GaAlPSb (Cm), (010) surface, 10.2 Å film
functional: DFT (r2SCAN)
ionization energy: 5.03 eV